First-principles data

* H transfer to the surface, BH2OC(CH3)(CHC(CH3)(O))* → BHOC(CH3)(CHC(CH3)(O))* + H*, on Mo(321): rev-vdW-DF2 B-H separation at the saddle point for the dissociating bond 1.76 Å, rigid-slab imaginary frequency at the first-order saddle point, given as a positive number 375 cm-1, net Bader charge of the adsorbate at the transition state -1.80 e, E_ZPE(TS) − E_ZPE(IS) -0.08 eV